Calculated properties

1. V5Si3 (space group I4/mcm): r2SCAN meta-GGA net magnetization 0.00 Bohr magnetons per atom
2. KYS2 (space group R-3m), P at the S position: r2SCAN+rVV10 width of the acceptor-related luminescence band at room temperature 0.43 eV, defect Huang-Rhys factor S 20.9
3. fluorite-type ScH2 (space group Fm-3m): r2SCAN meta-GGA E_f -0.75 eV per atom [experiment: formation enthalpy -200.4 kJ/mol, or -0.6923 eV/atom (CaF2 type, 298 K)]
4. Gd3O4I (space group I-4m2): BEEF-vdW average volume per atom 20.9 A^3/atom